With rev-vdW-DF2, we obtain for H₂O₂* dissociation to 2 OH* on the Rh(111) surface covered with 3.0 PF₃ per nm² (1.01 nm² surface supercell) (remark: this method missed its lab check on clean surfaces' barriers) an energy barrier for the surface reaction from the adsorbed initial state of 0.09 eV and an E_a,rev (from separately adsorbed products) of 2.90 eV.
Calculations on decomposition of adsorbed IrCl(CO)₃ to adsorbed IrCl(CO)₂ and adsorbed CO on Ir(111) with 11.6 preadsorbed Al atoms per nm² (1.03 nm² surface supercell) with RPBE//rev-vdW-DF2 (remark: the surface itself rearranges; an adsorbed state may be short-lived; it may split as it lands; the search may have missed a lower arrangement of the layer; the path may rise further; only an estimate, as no saddle converged; further bonds break past the saddle) yield an energy barrier for the surface reaction from the adsorbed initial state of 1.58 eV.